Simulation summary

## trigonal MgCd3Hg2Te6 [P3m1, trigonal], uniaxially strained by +3.6% along [1-100]
PBEsol results
E(ε) − E(0): 5.252 meV per atom
applied uniaxial stress (σ > 0 for tension): 1.384 GPa